Simulation summary

crystal & functional & remark & vacuum work function [eV] \\
\hline
W(110) surface alloy with 25 at.% Cr in the outermost layer & r²SCAN+rVV10 & the slab's magnetism may be an artefact; the added element's arrangement is assumed & 4.91 \\
pseudomorphic W overlayer on Ru(0001) at 1 ML coverage & DFT-PBEsol & the added element's arrangement is assumed & 5.45 \\
bare Cu(110) & r²SCAN+rVV10 & - & 4.53 \\